{"compound": "trigonal In2Co2AuNi", "space_group": "No. 156", "method": "BLYP", "calculated energy band gap [eV]": 0.0}
{"compound": "tetragonal VMg7", "space_group": "No. 139", "system": "-1.2% (110) biaxial strain", "method": "PBE", "density of states within about 0.4 eV of the Fermi energy [states/eV per atom]": 0.521, "maximum local spin moment [μ_B]": 2.498, "energy difference ΔE with respect to the unstrained lattice [meV per atom]": 0.829, "average in-plane stress (σxx + σyy)/2 (tensile > 0) [GPa]": -0.507}
{"compound": "hexagonal Co3Si", "space_group": "No. 194", "system": "spin-polarized, FM", "method": "PBEsol", "net magnetization [μB per atom]": 0.7}
{"compound": "TaP", "space_group": "I41md", "system": "-2.4% uniaxial strain along [100], other dimensions held", "method": "PBEsol", "lowest Γ-point phonon frequency excluding acoustic modes (imaginary reported as negative) [1/cm]": 147.1}